{"compound": "MgCdSe2", "space_group": "P-4m2", "method": "AMSET without the carriers' screening of phonons (r²SCAN's bands fitted to HSE06's, with spin-orbit coupling)", "mobility of holes at 300 K by AMSET [cm²/(V s)]": 15, "peak power factor with holes at 300 K by AMSET [μW/(cm K²)]": 5.0, "Seebeck coefficient with 10¹⁹ holes per cm³ at 300 K by AMSET [μV/K]": 326, "peak figure of merit with holes at 300 K for an assumed lattice": 0.13, "mobility of holes at 300 K by AMSET along the second-best axis [cm²/(V s)]": 17, "rate at which polar phonons scatter holes in the pure crystal at 300 K [per ps]": 106.6}
{"compound": "trigonal Cu₂GaAlO₄", "space_group": "P-3m1, no. 164", "system": "temperature: 300, bands: hse06, carriers: holes, doping: 19", "method": "AMSET (r²SCAN's bands fitted to HSE06's, with spin-orbit coupling)", "mobility of holes at 300 K by AMSET [cm²/(V s)]": 15, "mobility of holes at 300 K by AMSET along the second-best axis [cm²/(V s)]": 20, "share of polar phonons in the pure crystal's scattering of holes at 300 K [%]": 60, "rate at which polar phonons scatter holes in the pure crystal at 300 K [per ps]": 20.5, "mobility with 10¹⁹ holes per cm³ at 300 K by AMSET [cm²/(V s)]": 7, "conductivity with 10¹⁹ holes per cm³ at 300 K by AMSET [S/cm]": 12}